Lu3Co (Pnma): calculated and measured properties

Band gap
- calculated, r2SCAN: 0.00 eV
- expt.: 0 eV (a metal, no gap)